Calculated properties

## bare Ru(0001), bis(ethylcyclopentadienyl)ruthenium adsorbed on a full inhibitor layer of imidazole (bound by imidazole → C3H3N2* + ½ H2; 4.4 per nm²), 1.57 nm² cell
r2SCAN+rVV10 results
shortest H–N distance between the molecule and an inhibitor (H in the molecule, N in the inhibitor): 2.28 Å
elevation of the precursor's Ru above the highest non-hydrogen atom of the undisturbed layer: 2.2 Å
Bader net charge of the adsorbate: 0.09 e